Calculated properties

r2SCAN gives Ga3Si6Tc5Zn in P1 a static relative permittivity of 52.1.
r²SCANh gives Cu4S4Ti in I-42m a magnetization M of 0.00 μ_B/atom.
r2SCAN gives BLi2Pt3 in P4332 a bandwidth of hyperbolic dispersion of 0.00 eV, a chroma C* of 4, a lightness in CIE L*a*b* colour space of 81, a color coordinate a* of -2, a b* (yellowness/blueness) of 3 and a smallest principal value of ħω_p of 3.10 eV.
r2SCAN gives AlCsSe2 in C2/c a crystal density of 3.79 g/cm³, an energy relative to the most stable decomposition products of -109 meV atom⁻¹ and a cohesive energy (E_coh) of 3.73 eV atom⁻¹.
r2SCAN predicts that BLaPt3 in P4mm has a degree of current spin polarization (negative when minority-spin dominated) of 0.0 %, a minimum plasma energy ħω_p over all directions of 3.60 eV, an ωp (maximum over directions) of 3.60 eV, a ρλ figure of merit of 32.8 10⁻¹⁶ Ω m², a best-axis resistivity scaling figure of merit ρ0 × λ of 31.8 10⁻¹⁶ Ω m² and a ρ × λ (worst-case axis) of 33.2 10⁻¹⁶ Ω m².
r²SCAN+rVV10 predicts that LaPS in P21/m has a DOS effective mass of electrons mde of 0.36 m₀, an electron effective mass in the lightest direction of 0.35 m₀, a m*e along the heaviest axis of 0.40 m₀, a vertical energy gap from the conduction band edge to the next band up of 1.04 eV, a DOS effective mass md* for holes of 2.61 m₀ and a lowest hole effective mass in any crystal direction of 1.59 m₀.
HSE06 predicts that ordered BaSe0.5S0.5 in R-3m has a calculated direct band gap of 3.11 eV, a crystal density of 4.62 g/cm³ and an energy relative to the most stable decomposition products of 5 meV atom⁻¹.
PBE predicts that Ag3As2Na3 in R-3m has a ΔHf of -0.29 eV atom⁻¹.
r²SCAN+rVV10 gives SSb3Te2 in P-3m1 a ΔHf of -0.15 eV atom⁻¹.
r²SCAN+rVV10 gives RbNaO in P-62m a ΔHf of -1.16 eV atom⁻¹.
r²SCAN+rVV10 predicts that ZnAsSe3 in R-3 has a mh* along the heaviest direction of 9.62 m₀, a separation ΔE between the top valence band and the next lower band at the hole band edge of 0.54 eV, a smallest splitting between the lowest and next conduction bands near the conduction band minimum of 0.34 eV, a minimum energy spacing between the highest and second-highest valence bands near the band edge of 0.00 eV and a hole effective mass averaged in the layer plane of 0.57 m₀.
r²SCAN+rVV10 gives HgIn2Sn2 in P21/m a solar absorptance of a flat surface of 16 %, a plasmonic figure of merit −ε′/ε″ at 633 nm of 1.52, an optical reflectance for 633 nm light of 84 %, a daylight transmittance at a film thickness of 10 nm of 15 %, a polarization contrast in reflectance at 633 nm of 5 points and an average interband ε2 from 800 to 2500 nm of 90.1.
HSE06 with spin-orbit coupling gives NbNiIn in F-43m a HSE06+SOC band gap of 0.06 eV, an E_inv (HSE06, negative for inverted bands) of -0.06 eV and a topological gap (HSE06) of 0.06 eV.
r²SCAN+rVV10 gives AsLiMn in P4/nmm a mh* along the heaviest direction of 3.01 m₀, a separation ΔE between the top valence band and the next lower band at the hole band edge of 0.00 eV, a smallest splitting between the lowest and next conduction bands near the conduction band minimum of 0.00 eV and a minimum energy spacing between the highest and second-highest valence bands near the band edge of 0.00 eV.
r2SCAN predicts that Ac2GaLuO6 in Fm-3m has a crystal density of 9.66 g/cm³, an energy relative to the most stable decomposition products of 82 meV atom⁻¹ and a cohesive energy (E_coh) of 6.41 eV atom⁻¹.
time-dependent LDA predicts that MgSiAsP in I212121 has a main peak position of the TDDFT energy-loss function of 16.0 eV.